PBEsol ΔSCF on r2SCAN+rVV10 geometries run on Al₂O₃ (amorphous, 7.2 surface F per nm²), Al atom (bonded to 2 C, and to F of the surface) of intact adsorbed AlMe3, coverage 0.90 per nm² (remark: its lab check passed, but had no case like this; one small patch, and a learned potential made the glass; the surface is metastable, as it has a lower form; partly dissociated, with a bond stretched by over 18%; at best metastable, as a reacted form is lower; a bond of the surface opens) finished: core-level Al 2p3/2 binding-energy shift (relative to the substrate's own line) = -0.41 eV
r2SCAN ΔSCF on r2SCAN+rVV10 geometries run on bare RuAl (110) substrate, surface Al atom (bonded to 6 Ru and 2 Al, and to O of the adsorbate; 0.1 Å above the adsorbate-free surface's top heavy atom) beside intact adsorbed hexafluoroacetylacetone (enol), coverage 1.00 per nm² (remark: its lab check passed, but had no case like this) finished: core-level Al 2p3/2 binding-energy shift (relative to the substrate's own line) = 0.74 eV, initial-state part of the Al 2p3/2 shift (relative to the substrate's own line) = 0.82 eV, final-state (screening) part of the Al 2p3/2 shift (relative to the substrate's own line) = -0.08 eV
r2SCAN ΔSCF on r2SCAN+rVV10 geometries run on AlN(0001), with three F for every four top Al atoms, surface Al atom (bonded to F and 3 N; 1.7 Å below the adsorbate-free surface's top heavy atom; one of 2 alike) beside intact adsorbed HfCl4, coverage 1.00 per nm² (remark: its lab check passed, but had no case like this; the slab has an unscreened polarization field; the slab's own field lowers the top's lines by roughly 0.55 eV against the substrate's; a bond of the surface opens) finished: core-level Al 2p3/2 binding-energy shift (relative to the substrate's own line) = -0.31 eV, initial-state part of the Al 2p3/2 shift (relative to the substrate's own line) = -0.70 eV
r2SCAN ΔSCF on r2SCAN+rVV10 geometries run on bare NiAl(110), surface Al atom (bonded to 6 Ni and 2 Al, and to 2 F and N of the adsorbate; 0.4 Å above the adsorbate-free surface's top heavy atom) beside reacted NF3 (split into N (on Al and Ni) and 3 × F (on Al)), coverage 1.08 per nm² (remark: its lab check passed, but had no case like this; other products may be lower) finished: core-level Al 2p3/2 binding-energy shift (relative to the substrate's own line) = 1.64 eV, initial-state part of the Al 2p3/2 shift (relative to the substrate's own line) = 1.19 eV, final-state (screening) part of the Al 2p3/2 shift (relative to the substrate's own line) = 0.45 eV